Crystal & Space group & Method & Remark & ΔH$_{mix}$ relative to BaPbO$_3$ (I4/mcm) and SrPbO$_3$ (I4/mcm) [meV/atom] \\
\hline
ordered Ba$_{0.5}$Sr$_{0.5}$PbO$_3$ & I$\bar{4}$2m & r²SCAN & doubtful: the cell and its end members may not have kept one structure & 2.174 \\